{"formula": "Ru-Al compound Ru2Al3", "sg": "I4/mmm, no. 139", "case": "Pt on the Al site, most stable of the symmetry-inequivalent sites", "xc": "DFT-r2SCAN", "Bader charge on Pt [e]": -2.14, "μ(Pt) [μ_B]": 0, "relaxation volume ΔV_rel [Å³]": 2.2, "shortest platinum-aluminum distance [Å]": 2.53, "shortest platinum-ruthenium distance [Å]": 2.71}
{"formula": "bare Pt(111) slab", "case": "surface Pt atom (bonded to 9 Pt, and to N of the adsorbate; 0.1 Å above the adsorbate-free surface's top heavy atom; one of 3 alike) beside adsorbed atomic N, surface coverage 0.94 nm⁻²", "xc": "r²SCAN on r²SCAN+rVV10 geometries", "ground-state Bader charge of Pt [e]": 0.21, "final-state partial charge on Pt from Bader analysis, including the charge of the core hole [e]": 0.22}
{"formula": "MoP (molybdenum phosphide)", "sg": "P-6m2, no. 187", "case": "Pt_i diffusion", "xc": "DFT-r2SCAN", "net Bader charge of the Pt atom in the transition state [e]": -0.78, "magnetic moment of Pt at the transition state [μ_B]": 0, "relaxation volume ΔV_rel at the transition state [Å³]": 21.3, "minimum Pt-P distance at the transition state [Å]": 2.18, "minimum Pt-Mo distance at the transition state [Å]": 2.46}
{"formula": "ZrSi2 (zirconium disilicide)", "sg": "Cmcm, no. 63", "case": "Pt diffusion by exchange with a vacancy, Si-site substitution with a V_Si partner, c < a < b setting", "xc": "DFT-r2SCAN", "platinum Bader net charge in the minimum-energy state [e]": -1.32, "local magnetic moment on Pt in the most stable configuration [μ_B]": 0, "relaxation volume in the lowest-energy state [Å³]": -2.7, "shortest Pt–Si interatomic distance in the most stable configuration [Å]": 2.53, "shortest Pt–Zr interatomic distance in the most stable configuration [Å]": 2.87}
{"formula": "an extra Pt atom in amorphous InGaZnO4", "case": "charge +2, mean over cells", "xc": "DFT-r2SCAN", "remark": "a learned potential made the glass", "Pt Bader charge, transition-state configuration of migration [e]": 0.76, "M_tot at the migration TS [μ_B]": 0.0, "nearest-neighbour distance of Pt at the migration saddle point [Å]": 1.93, "distortion energy of the amorphous matrix at the saddle point for migration [eV]": 4.76}
{"formula": "VN (vanadium mononitride)", "sg": "P-6m2, no. 187", "case": "Pt_i diffusion", "xc": "DFT-r2SCAN", "platinum Bader net charge in the minimum-energy state [e]": 0.08, "local magnetic moment on Pt in the most stable configuration [μ_B]": 0, "relaxation volume in the lowest-energy state [Å³]": 24.7, "shortest Pt–N interatomic distance in the most stable configuration [Å]": 1.98, "shortest Pt–V interatomic distance in the most stable configuration [Å]": 2.19}
{"formula": "TiB2", "sg": "P6/mmm", "case": "Pt migration by the vacancy mechanism, on Ti's site, paired with a vacancy of Ti", "xc": "DFT-r2SCAN", "platinum Bader net charge in the minimum-energy state [e]": -0.16, "local magnetic moment on Pt in the most stable configuration [μ_B]": 0, "relaxation volume in the lowest-energy state [Å³]": 0.9, "shortest Pt–B interatomic distance in the most stable configuration [Å]": 2.30, "shortest Pt–Ti interatomic distance in the most stable configuration [Å]": 2.93}
{"formula": "an extra Pt atom in fluorosilicate glass (SiOF) with 7% F", "case": "charge +1, mean over cells' lowest sites", "xc": "DFT-r2SCAN", "remark": "the glass is a bond-switching model", "Bader charge of Pt [e]": 0.57, "total magnetization [μ_B]": 1}
{"formula": "W (tungsten)", "sg": "Pm-3n, no. 223", "case": "Pt diffusion by exchange with a vacancy, occupying the W lattice site, associated with a missing W atom", "xc": "DFT-r2SCAN", "platinum Bader net charge in the minimum-energy state [e]": -1.54, "local magnetic moment on Pt in the most stable configuration [μ_B]": 0, "relaxation volume in the lowest-energy state [Å³]": -8.2, "shortest Pt–W interatomic distance in the most stable configuration [Å]": 2.78}